DFT results

| Compound | Symmetry | System | Method | Result |
|---|---|---|---|---|
| In$_4$NP$_2$As | No. 25 | - | r2SCAN | lattice parameter a 4.043 angstrom; unit cell dimension b 8.177 angstrom; c-axis length 5.657 angstrom |
| HgPbSSe | P2/m | - | PBEsol | volume 33.9 A^3/atom |
| Y$_2$Zn$_3$Ge (yttrium zinc germanide) | No. 69 | neutral neon in an interstitial position, 36-atom cell, from the pure elements | PET-OMat-S (machine-learned potential) | energy of formation 2.61 eV |
| VB$_2$F$_8$ | No. 12 | neutral copper in an interstitial position, 33-atom cell | r2SCAN+rVV10 | total spin magnetic moment of the cell 10 μB; largest atomic spin magnetic moment 2.623 μB |